{"compound": "•Si≡C3 defect near the Al2O3/4H-SiC(0001) interface", "system": "0.8 Å into the 4H-SiC from interface 1, the Si face, (0001), of 4H-SiC against Al2O3, total charge 0, reaction: Si• + HCl → Si-Cl + H", "method": "LC-ωPBE", "remark": "one path at one site in one model; a doubtful saddle; no saddle lies above both ends; not checked against measurements", "transition-state energy relative to the isolated neutral dangling bond and gas-phase HCl [eV]": 1.18}